Calculations on CC(C)O* dissociation into CCO* and C* on Ru(10-15) with harmonic transition-state theory on rev-vdW-DF2 (remark: this method missed its lab check on barriers) yield a log10(k<sub>1</sub>/s⁻¹), forward step, T = 200 °C of 5.2, a log10(k<sub>1</sub>/s⁻¹), forward step, T = 300 °C of 6.7, a log10(k<sub>1</sub>/s⁻¹), forward step, T = 400 °C of 7.7 and a log10 of the reverse rate coefficient in s⁻¹ per surface site at 300 °C, for unit coverages of the reacting species of 0.1.